Simulation summary

When a neutral missing Zn atom in magnesium zinc oxide (MgZnO₂) in P3m1, No. 156 (36-atom cell, from the pure elements) is calculated with DFT (LDA) (remark: doubtful: it includes the strain energy of another functional's geometry), the formation enthalpy is 6.09 eV.
When a neutral missing Ti atom in titanium carbide (TiC) in P6₃/mmc, No. 194 (32-atom cell, C-rich) is calculated with r2SCAN+rVV10 (remark: doubtful: it includes the strain energy of another functional's geometry), the formation enthalpy is 7.42 eV.
When a neutral missing W atom (site 2 of 3) in tungsten molybdenum boride (W₃MoB₈) in P3m1, No. 156 (48-atom cell, from the pure elements) is calculated with DFT-PBE, the formation enthalpy is 2.21 eV.
We ran DFT (LDA) on neutral interstitial O in cubic Laves phase HfZn₂ (24-atom cell, Zn-rich) (remark: doubtful: it includes the strain energy of another functional's geometry) and found that its formation enthalpy is -4.09 eV.